We ran GGA-PBEsol on a single Zr adatom at a close-packed step of Rh(100) (remark: the same calculation in r2SCAN+rVV10 missed its lab check on barriers) and found that its hopping barrier on the upper terrace is 0.817 eV, its hopping barrier along the step's foot is 0.567 eV, its barrier for descending the step by a hop, from its upper edge is 1.539 eV, its Ehrlich-Schwoebel barrier by a hop (descent saddle less terrace saddle) is 0.951 eV, its barrier for descending the step by exchange, from its upper edge is 0.967 eV and its Ehrlich-Schwoebel barrier by exchange (descent saddle less terrace saddle) is 0.379 eV.

We ran r2SCAN+rVV10 on a single Ir adatom at an A step (with a square microfacet) of Os(0001) (remark: this method missed its lab check on barriers) and found that its hopping barrier on the upper terrace is 0.761 eV, its hopping barrier along the step's foot is 1.501 eV, its barrier for descending the step by a hop, from its upper edge is 0.712 eV, its Ehrlich-Schwoebel barrier by a hop (descent saddle less terrace saddle) is -0.338 eV, its barrier for descending the step by exchange, from its upper edge is 0.969 eV and its Ehrlich-Schwoebel barrier by exchange (descent saddle less terrace saddle) is -0.082 eV.

When isolated Ru(ads) at step B (triangular microfacet) of Hf(0001) is calculated with RPBE (remark: the same calculation in r2SCAN+rVV10 missed its lab check on barriers; the adatom is metastable, as it's lower once it enters or rearranges the surface), the hopping barrier on the upper terrace is 0.224 eV, the hopping barrier along the step's foot is 0.119 eV, the Ehrlich-Schwoebel barrier by a hop (descent saddle less terrace saddle) is 1.361 eV and the Ehrlich-Schwoebel barrier by exchange (descent saddle less terrace saddle) is -0.016 eV.

When isolated Hf(ads) at step B (triangular microfacet) of Ir(111) is calculated with RPBE (remark: the same calculation in r2SCAN+rVV10 missed its lab check on barriers), the hopping barrier on the upper terrace is 0.398 eV, the hopping barrier along the step's foot is 0.596 eV, the barrier for descending the step by a hop, from its upper edge is 0.837 eV, the Ehrlich-Schwoebel barrier by a hop (descent saddle less terrace saddle) is 0.536 eV, the barrier for descending the step by exchange, from its upper edge is 0.656 eV and the Ehrlich-Schwoebel barrier by exchange (descent saddle less terrace saddle) is 0.355 eV.